Computed values

* Rh6Zn5Ge (Cmmm): DFT-r2SCAN shear modulus 88.9 GPa, Young's modulus 232 GPa, Poisson ratio 0.31, density 10.6 g/cm³, hydrostatic bulk modulus 201 GPa, universal anisotropy index 0.30
* V6MoGe2 (C2/m): DFT-r2SCAN shear modulus 88.2 GPa, Young's modulus 231 GPa, Poisson ratio 0.31, density 7.39 g/cm³, hydrostatic bulk modulus 201 GPa, universal anisotropy index 0.15
* SrMo2(PO4)3 (P-1): r2SCAN+U shear modulus 45.0 GPa, Young's modulus 107 GPa, Poisson ratio 0.19, density 3.80 g/cm³, hydrostatic bulk modulus 50.2 GPa, universal anisotropy index 1.1
* Y2Nb2C3 (C2/m, monoclinic): DFT-r2SCAN shear modulus 109 GPa, Young's modulus 264 GPa, Poisson ratio 0.21, density 6.04 g/cm³, hydrostatic bulk modulus 149 GPa, universal anisotropy index 0.23
* TaSe3 (P21/m, monoclinic): r2SCAN+rVV10 shear modulus 27.3 GPa, Young's modulus 69.0 GPa, Poisson ratio 0.26, density 7.94 g/cm³, hydrostatic bulk modulus 40.6 GPa, universal anisotropy index 3.3
* Sr4BiTe3 (Pm-3m): r2SCAN+rVV10 shear modulus 16.7 GPa, Young's modulus 42.9 GPa, Poisson ratio 0.29, density 5.22 g/cm³, hydrostatic bulk modulus 33.9 GPa, universal anisotropy index 2.6
* LiHoSn (P63mc, hexagonal): DFT-r2SCAN shear modulus 47.4 GPa, Young's modulus 112 GPa, Poisson ratio 0.18, density 7.08 g/cm³, hydrostatic bulk modulus 58.4 GPa, universal anisotropy index 0.09
* Sc4Ag2InGa (R-3m): DFT-r2SCAN shear modulus 40.2 GPa, Young's modulus 104 GPa, Poisson ratio 0.30, density 5.93 g/cm³, hydrostatic bulk modulus 85.0 GPa, universal anisotropy index 0.56